Compound	Space group	Theory	Remark	ΔH_mix relative to CsRbGeBr4 (I4mm) and CsRbGeCl4 (I4mm) [meV per atom]
CsRbGeBrCl3	Imm2	DFT-r2SCAN	doubtful: the cell and its end members may not have kept one structure	14.13